{"formula": "thermal ALD of NiSi2 on Si-terminated NiSi2(111) from Ni(EtCp)2, then SiCl4, then H2", "case": "doses: 10 Pa for 2 s then 100 Pa for 10 s then 100 Pa for 10 s, with 5 s purges", "xc": "a mean-field microkinetic model on optB88-vdW//rev-vdW-DF2 (worse than guessing on published processes)", "remark": "this model missed its lab check; growth from the precursor alone may be false; the model has no sink for the precursor's carbon, so any that stays limits growth; saturation is unsure, as dense layers rebuild the surface; unlimited, CVD-like growth from an endless supply of gas, off the film's composition", "net Ni loading per cycle at T = 200 °C [atoms/nm²]": 7.1, "net Si loading per cycle at T = 200 °C [atoms/nm²]": 0.00, "net Ni loading per cycle at T = 400 °C [atoms/nm²]": 2000, "net Si loading per cycle at T = 400 °C [atoms/nm²]": 1.1}
{"formula": "amorphous Ga-Zn oxide (Ga:Zn = 2:1)", "case": "O atom (neighbours Ga at 1.86 Å (which has 4 O), Ga at 1.92 Å (5 O), Zn at 1.97 Å (5 O), Zn at 2.16 Å (3 O); 3.04 Å from the defect) at an O vacancy with one H 2.0 Å away (charge -1; as H on metal; the missing O was bonded to 2 Ga and 2 Zn; the metals nearest to the vacant site are Ga at 1.5 Å, Zn at 1.6 Å, Ga at 2.0 Å, Zn at 2.7 Å and Zn at 2.8 Å)", "xc": "LAK on r2SCAN geometries", "remark": "such values missed their lab check; a learned potential made the glass; metals trap two of the electrons; the sign means little, as η is near 1", "¹⁷O QCC (C_Q) [MHz]": 2.19, "η (EFG)": 0.94}